Calculated properties

We ran DFT-PBEsol on ordered AgCl₀.₅Br₀.₅ (space group #166) and found that its Hill-averaged shear modulus G_H is 8.41 GPa, its polycrystalline Young's modulus (Hill) is 24.00 GPa, its elastic stiffness constant C11 is 65.82 GPa, its elastic stiffness constant C12 is 45.04 GPa and its elastic stiffness constant C13 is 52.22 GPa.
When In2AlP3 (space group P3m1) is calculated with PET-MAD-S 1.6 (machine-learned potential), the volume per atom is 23.9 Å3/atom.